| Formula | System | Functional | Remark | Result |
|---|---|---|---|---|
| interstitial H near the interface of amorphous ZrO2 on amorphous Al2O3 | 4.2 Å into the amorphous ZrO2 from interface 2, bonded to 1 O at charge +1, bonded to 2 Zr at charge -2 | TASK | one site in one model; a metastable level in HSE06; the H stays a proton, with its electrons on the stack's own atoms; the same calculation in HSE06 missed its lab check | defect level (0/-1) above E_V of a-ZrO2 2.09 eV |
| oxygen-vacancy–nitrogen complex near the interface of an amorphous ZrO2 film on amorphous SiO2 | at a depth of 1.2 Å in amorphous ZrO2 from interface 1 | DFT-r2SCAN | one site in one model; the defect moves or rebonds away from this site; includes a wider rearrangement of the stack; an unsure charge correction; the same calculation in HSE06 missed its lab check | defect level (+5/+4) above E_V of a-ZrO2 1.16 eV; defect level (+4/-1) above E_V of a-ZrO2 1.70 eV |